{"formula": "MgHf4S8", "sg": "C2/m, monoclinic", "xc": "r2SCAN", "interband part of Im ε(ω) at a photon energy of 0.5 eV": 2.1, "interband part of Im ε(ω) at a photon energy of 0.75 eV": 0.62, "interband part of Im ε(ω) at a photon energy of 1 eV": 0.48, "interband part of Im ε(ω) at a photon energy of 1.25 eV": 0.24, "interband part of Im ε(ω) at a photon energy of 1.5 eV": 0.09, "interband part of Im ε(ω) at a photon energy of 2 eV": 0.16}
{"formula": "potassium tetrachloroiodate(III)", "sg": "I4/mcm, tetragonal", "xc": "r2SCAN+rVV10", "calculated energy band gap [eV]": 2.59}
{"formula": "Pt2InGe2", "sg": "C2/m, monoclinic", "xc": "r2SCAN", "plasma frequency [eV]": 4.85, "root-mean-square Fermi velocity [×10⁵ m/s]": 8.57, "product of resistivity and mean free path [×10⁻¹⁶ Ω m²]": 18.5, "minimum plasma frequency [eV]": 4.45, "max. plasma freq. [eV]": 5.17, "ρ × λ (best axis) [×10⁻¹⁶ Ω m²]": 16.3}
{"formula": "Mg2NiRuGe2", "sg": "Ibam", "xc": "r2SCAN", "Ni–Ge nearest-neighbor distance [Å]": 2.43, "Ru–Ge nearest-neighbor distance [Å]": 2.46, "Mg–Ge nearest-neighbor distance [Å]": 2.75}
{"formula": "C8H13Br2NO4", "sg": "P2_1, monoclinic", "xc": "r2SCAN+rVV10", "K/μ": 1.98, "speed of sound (longitudinal) [km/s]": 3.08, "speed of sound (transverse waves) [km/s]": 1.69, "Debye sound velocity vD [km/s]": 1.88, "characteristic Debye temperature Θ [K]": 261, "κL,min [W/m·K]": 0.78}
{"formula": "Sn3TeSeS", "sg": "P2_1/m, monoclinic", "xc": "r2SCAN+rVV10", "dE_g/dP [meV/GPa]": -123, "calculated hydrostatic deformation potential of the gap (dE_g/dlnV) [eV]": 3.36, "calculated change in the smallest direct energy gap per unit volumetric strain [eV]": 0.76, "incompressibility K [GPa]": 27.4}
{"formula": "PbInNpCl6", "sg": "P-31c", "xc": "r2SCAN+rVV10", "Np-projected spin moment magnitude from a calculation with spin-orbit coupling [μ_B]": 3.55, "total spin magnetic moment with spin-orbit coupling [μB per formula unit]": 3.87}
{"formula": "La2Ag3", "sg": "Fdd2, orthorhombic", "xc": "r2SCAN", "optical reflectivity R at 450 nm [%]": 55, "optical reflectivity R at 550 nm [%]": 61, "optical reflectivity R at 633 nm [%]": 66, "optical reflectivity R at 650 nm [%]": 67}